Calculated properties

Hf4Al2CN in P-3m1; r²SCAN; rigidity modulus: 113 GPa; Young's modulus: 273 GPa; Poisson's coefficient ν: 0.21; density ρ: 10.3 g/cm^3; bulk modulus (K): 154 GPa; AU: 0.11
Sc3CoCu2 in P4/mmm; r²SCAN; rigidity modulus: 50.6 GPa; Young's modulus: 129 GPa; Poisson's coefficient ν: 0.28; density ρ: 5.38 g/cm^3; bulk modulus (K): 96.6 GPa; AU: 0.01
Sc3CuO in Cmcm; r²SCAN; rigidity modulus: 54.5 GPa; Young's modulus: 140 GPa; Poisson's coefficient ν: 0.28; density ρ: 4.44 g/cm^3; bulk modulus (K): 107 GPa; AU: 0.13
ordered Sr0.5Ca0.5N in C2/m; r²SCAN; rigidity modulus: 33.5 GPa; Young's modulus: 83.5 GPa; Poisson's coefficient ν: 0.25; density ρ: 3.25 g/cm^3; bulk modulus (K): 53.3 GPa; AU: 0.39
Ni3Sn-type UPt3; r²SCAN; rigidity modulus: 42.3 GPa; Young's modulus: 119 GPa; Poisson's coefficient ν: 0.40; density ρ: 19.2 g/cm^3; bulk modulus (K): 204 GPa; AU: 0.39; vs measured: density 19.4 g/cm³ (hexagonal), bulk modulus 209 GPa
Ti2MoP2 in P4/mbm; r²SCAN; rigidity modulus: 107 GPa; Young's modulus: 268 GPa; Poisson's coefficient ν: 0.25; density ρ: 5.97 g/cm^3; bulk modulus (K): 180 GPa; AU: 0.09
MgIr5Al4 in P4/mmm; r²SCAN; rigidity modulus: 135 GPa; Young's modulus: 337 GPa; Poisson's coefficient ν: 0.25; density ρ: 13.3 g/cm^3; bulk modulus (K): 225 GPa; AU: 0.01
Bi2Sn3Te6 in R-3m; r²SCAN+rVV10; rigidity modulus: 23.4 GPa; Young's modulus: 57.7 GPa; Poisson's coefficient ν: 0.23; density ρ: 7.00 g/cm^3; bulk modulus (K): 35.2 GPa; AU: 1.8
SrLa2Te4 in I-42d; r²SCAN+rVV10; rigidity modulus: 27.2 GPa; Young's modulus: 68.7 GPa; Poisson's coefficient ν: 0.26; density ρ: 6.29 g/cm^3; bulk modulus (K): 48.3 GPa; AU: 0.30
ordered Hg0.5Zn0.5S in Pmc21; r²SCAN; rigidity modulus: 22.9 GPa; Young's modulus: 61.7 GPa; Poisson's coefficient ν: 0.35; density ρ: 6.08 g/cm^3; bulk modulus (K): 66.8 GPa; AU: 0.28
BaIr6Al12 in R-3m; r²SCAN; rigidity modulus: 61.7 GPa; Young's modulus: 159 GPa; Poisson's coefficient ν: 0.29; density ρ: 8.21 g/cm^3; bulk modulus (K): 124 GPa; AU: 0.37
Ba3Rh7B2 in R-3m; r²SCAN; rigidity modulus: 42.1 GPa; Young's modulus: 112 GPa; Poisson's coefficient ν: 0.33; density ρ: 9.14 g/cm^3; bulk modulus (K): 113 GPa; AU: 0.82